DFT results

According to HSE06@PBE, Sb-site Bi (Bi_Sb) (site 1 of 2) in a sheet of GeSb₂Te₄ (1 in every 8 substituted) (remark: doubtful) has an E_vac − E_VBM of 4.69 eV.
According to PBE+D3(BJ), a (112̄0) slab of wurtzite CuCl (7.7 Å slab) has an E_vac − E_VBM of 4.35 eV.
According to WC, a (112̄0) slab of AlInPSb (space group P3m1) (8.5 Å slab) has an E_vac − E_VBM of 4.93 eV.
According to HSE06@PBE, a (110) slab of 3C-SiC (space group F4̄3m) (4.6 Å thick hydrogen-passivated film) has an E_vac − E_VBM of 5.86 eV.
At the WC level, a sheet of WSe2 shows an E_vac − E_VBM of 5.30 eV.
According to PBE+D3, a (112̄0) slab of Al₂LiNaS₄ (space group P3m1) (9.6 Å slab) has an E_vac − E_VBM of 5.83 eV.
According to PBEsol, a (112̄0) slab of GaInAsSb (space group P3m1) (10.7 Å slab) has an E_vac − E_VBM of 4.82 eV.
In experiments on the (110) surface of InP (F-43m), the ionisation energy is 5.77 eV (single crystal, (110) face, 1x1 surface). At the PBEsol level, a (110) slab of InP (8.3 Å slab) shows an E_vac − E_VBM of 5.23 eV.
At the LAK level, a (100) slab of Pb₆S₅Se (space group C2/m) (6.4 Å slab) shows an E_vac − E_VBM of 4.54 eV.
At the SCAN level, neutral antisite S on the Se sublattice (S_Se) in a sheet of Ge₂SSe (calculated in a cell of 32 atoms) shows an E_vac − E_VBM of 4.92 eV.
According to PBE+D3(BJ), a two-dimensional structure of ZrHfS₂Se₂ (space group Cm) (1L) has an E_vac − E_VBM of 5.72 eV.
At the PBEsol level, a (112̄0) slab of GaScN₂ (space group P3m1) (8.4 Å slab) shows an E_vac − E_VBM of 4.41 eV.
At the HSE06@PBE level, a sheet of Sb2SeTe2 (space group R3m) (1 layer) (remark: doubtful) shows an E_vac − E_VBM of 4.99 eV.
According to LDA, a film, in (010) orientation, of Al₂GaN₃ (≈14-Å-thick layer, film plane {110} in the underlying cubic frame, outermost Al exchanged for In) has an E_vac − E_VBM of 4.93 eV.
According to PBEsol, a two-dimensional structure of Pt₂SnS₂Te₃Se (remark: doubtful) has an E_vac − E_VBM of 5.34 eV.
At the WC level, a (112̄0) slab of AlScN₂ (space group R3̄m) (9.1 Å slab) shows an E_vac − E_VBM of 3.59 eV.
According to HSE06@PBE, a (112̄0) slab of ZnCdSe₂ (space group R3m) (4.2 Å slab) has an E_vac − E_VBM of 6.46 eV.
At the HSE06@PBE level, a (010) slab of M'-type TaYO₄ (16.6 Å slab) shows an E_vac − E_VBM of 8.78 eV.
At the HSE06 level, a (0001) slab of hexagonal LaCl₃ (space group P6₃/m) (6.5 Å slab) shows an E_vac − E_VBM of 7.67 eV.
At the PBE+D3(BJ) level, a (112̄0) slab of AgCaAs (space group P6₃/mmc) (6.6 Å slab) shows an E_vac − E_VBM of 4.13 eV.
At the revPBE level, a (112̄0) slab of PdPtRb₄C₄ (space group P3̄m1) (10.7 Å slab) shows an E_vac − E_VBM of 1.64 eV.
At the PBEsol level, a (101̄0) slab of Al₂ScGa₃N₆ (space group P31m) (9.8 Å slab) shows an E_vac − E_VBM of 6.02 eV.
According to HSE06@PBE, the (111) surface of cubic K2PtBr6 (space group Fm-3m) (6.1 Å film) has an E_vac − E_VBM of 7.08 eV.
At the HSE06 level, a film, in (110) orientation, of PtSnTe₄ (≈11-Å-thick layer, film plane {100} in the underlying cubic frame, outermost Pt exchanged for Zr) shows an E_vac − E_VBM of 5.16 eV.